LaGa4 in I4/mmm, tetragonal / HSE06 hybrid DFT / lowest zone-center optical phonon frequency (negative if imaginary): 64.75 cm-1
Al2Sn2Se3S in Fmm2, orthorhombic, uniaxial [010] strain of -4.5%, laterally clamped / PET-OMat-S (machine-learned potential) / lowest zone-center optical phonon frequency (negative if imaginary): 45.94 cm-1
Fr5HF4 in I4/m / r2SCAN meta-GGA / lowest zone-center optical phonon frequency (negative if imaginary): 36.91 cm-1 / average ε_∞: 2.611 / zero-frequency electronic refractive index (directional average): 1.616 / birefringence (n_e − n_o): 0.010
gamma-FeSi2 / DFT-LDA / lowest zone-center optical phonon frequency (negative if imaginary): 321.7 cm-1
Y3CuSnS7 in P63, hexagonal, +2% (0001) biaxial strain / DFT (PBEsol) / lowest zone-center optical phonon frequency (negative if imaginary): 57.71 cm-1 / average ε_∞: 8.537 / zero-frequency electronic refractive index (directional average): 2.922 / birefringence (n_e − n_o): -0.013
Sn2Ge5Si in P3m1, trigonal / DFT (PBEsol) / lowest zone-center optical phonon frequency (negative if imaginary): 39.62 cm-1
In6GaAs7 in R3m, rhombohedral / PET-MAD-S 1.6 (machine-learned potential) / lowest zone-center optical phonon frequency (negative if imaginary): 24.43 cm-1 / average lattice thermal conductivity at room temperature: 15.11 W/(m K) / lattice thermal conductivity κ_⊥ (normal to c) at room temperature: 15.14 W/(m K) / lattice thermal conductivity in the c direction at room temperature: 15.06 W/(m K) / directionally averaged lattice thermal conductivity at room temperature without isotope scattering: 15.15 W/(m K)
SnGe3 in R-3m, rhombohedral, uniaxial strain ε = +2% along [11-20] / r2SCAN meta-GGA / lowest zone-center optical phonon frequency (negative if imaginary): 40.10 cm-1
ZrTi2CuCd2 in I4/mmm, tetragonal / r2SCAN meta-GGA / lowest zone-center optical phonon frequency (negative if imaginary): 59.41 cm-1
Zn7Se2Te5 in C2/m / MACE-MPA-0 (machine-learned potential) / lowest zone-center optical phonon frequency (negative if imaginary): -75.00 cm-1
VS in Pnma, orthorhombic, applied [001]–[100] shear of +2.25% / DFT (PBEsol) / lowest zone-center optical phonon frequency (negative if imaginary): 131.5 cm-1
ZrGaAl2 in I4/mmm, tetragonal, under an applied pressure of 10 GPa / DFT (PBEsol) / lowest zone-center optical phonon frequency (negative if imaginary): 91.17 cm-1
RaTiO3 in Pm-3m, cubic, keeping the RaHfO3 lattice / r2SCAN meta-GGA / lowest zone-center optical phonon frequency (negative if imaginary): -429.3 cm-1 / average ε_∞: 6.502 / zero-frequency electronic refractive index (directional average): 2.550 / birefringence (n_e − n_o): 0.000
Mg3CdS4 in R-3m, on the lattice of Mg3ZnS4 / r2SCAN meta-GGA / lowest zone-center optical phonon frequency (negative if imaginary): 93.11 cm-1 / average ε_∞: 5.493 / zero-frequency electronic refractive index (directional average): 2.344 / birefringence (n_e − n_o): -0.001
V5Ag in Cmmm, orthorhombic / HSE06 hybrid DFT / lowest zone-center optical phonon frequency (negative if imaginary): 123.0 cm-1
Ta4Nb4NiPd3 in I4mm / DFT (PBEsol) / lowest zone-center optical phonon frequency (negative if imaginary): 56.60 cm-1